* hydroxylated monoclinic HfO2(-111), with 2.3 terminal OH and 2.3 bridging OH per nm², recoil ejection of OH from the surface, OH with 1 O-Hf bond to the surface given 6.542 eV of translational energy straight out along the normal, its O starting 0.57 Å under the highest atom, single run in a 1.31 nm² cell at 0 K: r2SCAN molecular dynamics instantaneous restoring force experienced by the OH moiety at time 67.34 fs 0.32 eV/Å
* amorphous Si2N2O with 1.7 NH2, 3.4 OH and 3.4 NH per nm², recoil ejection of OH from the surface, OH with 1 O-Si bond to the surface given 7.624 eV of translational energy straight out along the normal, its O starting 1.02 Å under the highest atom, single run in a 1.18 nm² cell at 0 K: r2SCAN molecular dynamics (remark: a learned potential made the glass) instantaneous restoring force experienced by the OH moiety at time 5.84 fs 4.06 eV/Å, instantaneous restoring force experienced by the OH moiety at time 12.97 fs 3.69 eV/Å, instantaneous restoring force experienced by the OH moiety at time 20.83 fs 2.94 eV/Å, instantaneous restoring force experienced by the OH moiety at time 31.49 fs 1.46 eV/Å, instantaneous restoring force experienced by the OH moiety at time 44.96 fs 0.74 eV/Å, instantaneous restoring force experienced by the OH moiety at time 62.96 fs 0.40 eV/Å